thermal ALD of CoAl on Al/Co-terminated CoAl(110) using Co(CO)$_{3}$(NO) and then Al(CH$_{3}$)$_{3}$, doses: 10 Pa for 2 s then 100 Pa for 10 s, with 5 s purges
functional: a mean-field microkinetic model on rev-vdW-DF2 (worse than guessing on published processes)
remark: this model missed its lab check; growth from the precursor alone may be false; the model has no sink for the precursor's carbon, so any that stays limits growth; saturation is unsure, as dense layers rebuild the surface; no growth of CoAl, with solid C favoured; that may be false, as this functional puts deposition too far uphill; not yet steady
net Al growth per cycle at 200 °C: 0.00 atoms/nm²
net Co growth per cycle at 200 °C: 0.0059 atoms/nm²

thermal ALD of Al3Sc on Al/Sc-terminated Al3Sc(111) from Sc(MeCp)3, then AlH3(N(CH3)3), doses: 10 Pa for 2 s then 100 Pa for 10 s, with 5 s purges
functional: a mean-field microkinetic model on r2SCAN+rVV10//rev-vdW-DF2 (worse than guessing on published processes)
remark: this model missed its lab check; growth from the precursor alone may be false; the precursor already loosens a ligand as it lands; the model has no sink for the precursor's carbon, so any that stays limits growth; saturation is unsure, as dense layers rebuild the surface; the cycles deposit an excess of the co-reactant's metal; the co-reactant alone keeps depositing its own metal
net Al growth per cycle at 100 °C: 64000 atoms/nm²
net Sc growth per cycle at 100 °C: 0.00 atoms/nm²

thermal ALD of RhAl on Al/Rh-terminated RhAl(110) from [RhCl(PF3)2]2, then Al(N(CH3)2)3, then H2, doses: 10 Pa for 2 s then 100 Pa for 10 s then 100 Pa for 10 s, with 5 s purges
functional: a mean-field microkinetic model on rev-vdW-DF2 (worse than guessing on published processes)
remark: this model missed its lab check; growth from the precursor alone may be false; self-limited growth, with solid C favoured
net Al growth per cycle at 200 °C: 12 atoms/nm²
net Rh growth per cycle at 200 °C: 12 atoms/nm²

thermal atomic layer deposition of TiAl on the Al-terminated (110) surface of γ-TiAl by sequential exposure to Ti(C$_{6}$H$_{6}$)$_{2}$ and AlH(CH$_{3}$)$_{2}$, doses: 10 Pa for 2 s then 100 Pa for 10 s, with 5 s purges
functional: a mean-field microkinetic model on r2SCAN+rVV10//rev-vdW-DF2 (worse than guessing on published processes)
remark: this model missed its lab check; the model has no sink for the precursor's carbon, so any that stays limits growth; saturation is unsure, as dense layers rebuild the surface; the slab's lower magnetic state isn't used; the cycles deposit an excess of the co-reactant's metal, with solid Al4C3 favoured; the co-reactant alone keeps depositing its own metal
net Al growth per cycle at 300 °C: 14 atoms/nm²
net Ti growth per cycle at 300 °C: 0.00 atoms/nm²
net Al growth per cycle at 400 °C: 620 atoms/nm²
net Ti growth per cycle at 400 °C: 0.00 atoms/nm²